Simulation summary

At the DD-r²SCANH with spin-orbit coupling level, ZnIn₂Se₂S₂ (P4̄2m) shows a calculated energy band gap of 2.38 eV.
At the DFT-HSE06 level, HgNb₂O₆ (Pbcn) shows a calculated energy band gap of 2.96 eV.
At the DFT-HSE06 level, NaLiGa₂Si₄O₁₂ (C2) shows a calculated energy band gap of 6.47 eV.
According to r²SCAN+rVV10, Na₂PtC₂ (P3̄m1) has a calculated energy band gap of 0.39 eV.
According to HSE06 with spin-orbit coupling, ZrSi₂O₆ (C2/c) has a calculated energy band gap of 6.79 eV.
According to r²SCAN+rVV10, Ag₂Se₃ (Fdd2) has a calculated energy band gap of 0.18 eV.
According to DFT-r2SCAN, V4C3 (Cmmm) has a calculated energy band gap of 0.00 eV.
According to DD-r²SCANH with spin-orbit coupling, LiMg2GaSe4 (I-42m) has a calculated energy band gap of 4.10 eV.
At the DD-RSH-CAM with spin-orbit coupling level, SrGe₂O₅ (Pbam) shows a calculated energy band gap of 5.69 eV.
According to an optimally tuned hybrid with spin-orbit coupling, CuZnAlTe₃ (Cm) has a calculated energy band gap of 1.96 eV.
At the r²SCAN+rVV10 level, PdAg₂ (P4/mmm) shows a calculated energy band gap of 0.00 eV.
At the DFT-HSE06 level, BaZr₂O₅ (C2/m) shows a calculated energy band gap of 4.66 eV.